DFT results

Formula	Space group	System	Theory	Remark	Result	experiment
InAgO	P4/mmm	-	r2SCAN+rVV10	-	average DOS within approximately ±0.2 eV of the Fermi level 0.158 states/eV per atom; average v_F 7.048 10⁵ m/s; C11 97.48 GPa; C12 86.29 GPa; C13 55.33 GPa; C33 225.8 GPa	-
LaYTi₂O₆	Fm3̄m	-	r²SCAN	-	average DOS within approximately ±0.2 eV of the Fermi level 0.393 states/eV per atom	-
ScVHg	I4mm	-	r²SCAN	not the ground state	average DOS within approximately ±0.2 eV of the Fermi level 0.580 states/eV per atom; average v_F 3.616 10⁵ m/s; near-E_F spin polarization 31.08 %; largest local spin magnetic moment μ_spin 1.148 μB	-
TaCrRu₂N₄	P3m1	-	AM05	doubtful: differences from other cells or methods may come from unequal k-meshes, smearings or other settings	average DOS within approximately ±0.2 eV of the Fermi level 0.793 states/eV per atom; near-E_F spin polarization 24.96 %; largest local spin magnetic moment μ_spin 1.268 μB	-
AuCu3-type YIn3	Pm-3m	-	r²SCAN	-	average DOS within approximately ±0.2 eV of the Fermi level 0.420 states/eV per atom; average v_F 7.553 10⁵ m/s; VRH shear modulus G 28.80 GPa; polycrystalline Young's modulus (Hill) 74.56 GPa; C11 98.17 GPa; C12 41.57 GPa	-
VWN₂	Imm2	-	GGA-PBE	-	average DOS within approximately ±0.2 eV of the Fermi level 0.524 states/eV per atom; average v_F 3.869 10⁵ m/s	-
B2 AlPd	Pm3̄m	-	GGA-PBEsol	doubtful	average DOS within approximately ±0.2 eV of the Fermi level 0.471 states/eV per atom; average v_F 5.859 10⁵ m/s	-
CoNiCuAl₃	Amm2	strained +4.5% in shear between [100] and [001]	LAK	-	average DOS within approximately ±0.2 eV of the Fermi level 0.383 states/eV per atom	-
GdPt3	Pm-3m	-	r²SCAN	-	average DOS within approximately ±0.2 eV of the Fermi level 0.643 states/eV per atom; average v_F 4.275 10⁵ m/s; near-E_F spin polarization 0.90 %; largest local spin magnetic moment μ_spin 7.006 μB	-
delta′-niobium(III) nitride	P6₃/mmc	+3% [0001] uniaxial strain, lateral dimensions fixed	GGA-PBE	-	average DOS within approximately ±0.2 eV of the Fermi level 0.196 states/eV per atom; average v_F 4.131 10⁵ m/s; strain energy 17.65 meV/atom; applied uniaxial stress (σ > 0 for tension) 17.17 GPa	-
platinum monosilicide (PtSi)	Pm3̄m	-	GGA-PBEsol	-	average DOS within approximately ±0.2 eV of the Fermi level 0.349 states/eV per atom; average v_F 9.268 10⁵ m/s	-
Sn₂C₃Si₃	P3m1	at p = 2 GPa	r²SCAN	-	average DOS within approximately ±0.2 eV of the Fermi level 0.070 states/eV per atom	-
titanium(I) fluoride (TiF)	F4̄3m	at p = 10 GPa	GGA-PBEsol	-	average DOS within approximately ±0.2 eV of the Fermi level 1.305 states/eV per atom; average v_F 2.302 10⁵ m/s	-
ZrCu	P4/nmm	-	WC	-	average DOS within approximately ±0.2 eV of the Fermi level 0.604 states/eV per atom; average v_F 4.832 10⁵ m/s	-
VSnTe₄	P3m1	-	DFT-LDA	-	average DOS within approximately ±0.2 eV of the Fermi level 0.793 states/eV per atom; near-E_F spin polarization 53.91 %; largest local spin magnetic moment μ_spin 1.493 μB	-
Hf2TiCN2	I4mm	-0.5% biaxial strain in the (001) plane	PW91	-	average DOS within approximately ±0.2 eV of the Fermi level 0.308 states/eV per atom	-
Ti₄CN₃	R3̄m	-	GGA-PBE	-	average DOS within approximately ±0.2 eV of the Fermi level 0.379 states/eV per atom	-
HfTiC₂	Cmmm	-	optB86b-vdW	-	average DOS within approximately ±0.2 eV of the Fermi level 0.254 states/eV per atom	-
Ru₂Co₃Ni₃	P4̄m2	-	GGA-PBEsol	-	average DOS within approximately ±0.2 eV of the Fermi level 1.568 states/eV per atom; near-E_F spin polarization -6.82 %; largest local spin magnetic moment μ_spin 1.235 μB	-
titanium(III) nitride (TiN)	Fm3̄m	with the lattice vectors of ZrN	RPBE	-	average DOS within approximately ±0.2 eV of the Fermi level 0.628 states/eV per atom; average v_F 5.155 10⁵ m/s	-
Ta₂VC₃	Immm	+2.4% (100) biaxial strain	r²SCAN	-	average DOS within approximately ±0.2 eV of the Fermi level 0.435 states/eV per atom	-
bismuth iron oxide (BiFeO₃)	R3m	-	revPBE	-	average DOS within approximately ±0.2 eV of the Fermi level 0.504 states/eV per atom; near-E_F spin polarization -56.99 %; largest local spin magnetic moment μ_spin 2.966 μB	BiFeO3 (R3c): ordered moment 3.8 μB (for Fe, approximate)
Nb₂Mo₃	C2/m	-	r2SCAN+D3(BJ)	-	average DOS within approximately ±0.2 eV of the Fermi level 0.524 states/eV per atom	-
B20-type manganese monogermanide	-	-	DFT-LDA	doubtful	average DOS within approximately ±0.2 eV of the Fermi level 0.424 states/eV per atom; near-E_F spin polarization -36.77 %	-